V_O–H pair near the Al2O3/Al0.25Ga0.75N(0001) heterointerface, 0.8 Å inside the a-Al2O3 layer, measured from interface 1 with the Ga-face (0001) of Al0.25Ga0.75N by HISS (remark: one site in one model; a nearby site is lower; a lower state of another sort isn't counted; a lower structure may be missing; not checked against measurements) -> ΔE(passivation) with H2 molecules as the source or sink of atoms, for εF at midgap in Al0.25Ga0.75N (negative values exothermic) -0.71 eV
amorphous Si2N2O with 1.7 NH2, 3.4 OH and 3.4 NH per nm², etch step (*O)SiF3 + HF(g) + HF(g) → *OH + HF(g) + SiF4(g) (HF breaking the last Si-O back bond, with a second HF as the proton's relay; once the site has reacted with 2 HF; the site also has a dative bond to *NH2), at the Si that starts bonded to F at 1.64, F at 1.64, F at 1.67, N at 1.75 and O at 1.77 Å, whose 1.77 Å bond breaks, 1.18 nm² cell by rev-vdW-DF2//r2SCAN+rVV10 (remark: r2SCAN+rVV10 missed its lab check on barriers; a higher saddle may lie on the way; its edge-sharing tetrahedra may be unusually reactive; one patch of a glass that a learned potential made; one site of one small amorphous model; the by-product is still bonded; the reference surface relaxed to a lower form; the relay never takes the proton; the surface is metastable, as it has a lower form) -> ΔE‡_rev (adsorbed products → TS) 1.40 eV
Nb4N3 (space group I4/mmm), interstitial F, another low site, F next to 6 Nb and 12 N, 2.07 Å from the nearest ideal Nb site by RPBE on rescaled r2SCAN geometries (remark: not checked against measurements; the lowest interstitial has a host atom off its site, which may take a high barrier to reach) -> energy relative to the most stable r2SCAN site (F with 6 Nb and 6 N neighbors, host N displaced off the lattice sites) excluding zero-point energy 0.26 eV
one additional C atom incorporated in an amorphous TiN matrix, not ZPE-corrected, mean across cells by RPBE on rescaled r2SCAN geometries (remark: not checked against measurements; a site's energy may be too low, if the glass itself settled; a most stable site has a host atom moved to another place, and a lower one may have been missed; leaves out a cell with no converged saddle; for H in metallic glasses such barriers are mostly above the measured ones; a learned potential made the glass) -> activation energy for diffusion Qd 3.32 eV